Calculated properties

silicon doped with boron to 1×10¹⁵ cm⁻³ under a strain of +0.5% by VASP (PBEsol) → binding energy E_b 33.9 meV, ⟨r²⟩^(1/2) 3.08 nm, dopant freeze-out temperature 67.3 K
InP containing 1.2×10¹⁵ silicon atoms per cm³ and subjected to +0.52% strain by VASP (PBEsol) → binding energy E_b 57.9 meV, ⟨r²⟩^(1/2) 1.97 nm, dopant freeze-out temperature 103 K
GaAs doped with silicon to 1×10¹⁶ cm⁻³ and strained by −0.4% by VASP (r2SCAN) → binding energy E_b 24.7 meV, ⟨r²⟩^(1/2) 3.90 nm, dopant freeze-out temperature 79.1 K
InP doped with magnesium to 2×10¹⁶ cm⁻³ and strained by +0.6% by VASP (r2SCAN) → binding energy E_b 31.6 meV, ⟨r²⟩^(1/2) 3.12 nm, dopant freeze-out temperature 99.2 K
GaP with 6×10¹⁵ cm⁻³ Be at +0.6% strain by effective-mass theory with HSE06 parameters and dopant level → binding energy E_b 44.5 meV, ⟨r²⟩^(1/2) 2.50 nm
Si with 5.7×10¹⁴ cm⁻³ As at +0.11% strain by effective-mass theory with HSE06 parameters and dopant level → binding energy E_b 34.7 meV, ⟨r²⟩^(1/2) 3.15 nm
Ga-doped Si (1×10¹³ cm⁻³) under +0.6% strain by VASP (PBEsol) → binding energy E_b 39.0 meV, dopant freeze-out temperature 46.2 K
GaAs containing 1.5×10¹⁴ Ge atoms/cm³ and strained by +0.6% by effective-mass theory with HSE06 parameters and dopant level → binding energy E_b 25.9 meV, ⟨r²⟩^(1/2) 3.67 nm
strained InP:Cd with N_Cd = 1×10¹³ cm⁻³ and ε = +0.3% by VASP (r2SCAN) → binding energy E_b 45.9 meV, ⟨r²⟩^(1/2) 2.33 nm, dopant freeze-out temperature 51.8 K
GaP doped with magnesium to 1×10¹⁶ cm⁻³ and strained by +0.6% by VASP (PBEsol) → binding energy E_b 42.7 meV, ⟨r²⟩^(1/2) 2.61 nm, dopant freeze-out temperature 108 K
InP with 1.1×10¹⁵ cm⁻³ Zn at +0.51% strain by effective-mass theory with HSE06 parameters and dopant level → binding energy E_b 36.9 meV, ⟨r²⟩^(1/2) 2.72 nm
GaP doped with cadmium to 3×10¹⁶ cm⁻³ and strained by +0.32% by VASP (PBEsol) → binding energy E_b 61.6 meV, ⟨r²⟩^(1/2) 1.98 nm, dopant freeze-out temperature 160 K
silicon doped with aluminum to 1×10¹⁵ cm⁻³ under a strain of +0.33% by effective-mass theory with HSE06 parameters and dopant level → binding energy E_b 43.7 meV, ⟨r²⟩^(1/2) 2.50 nm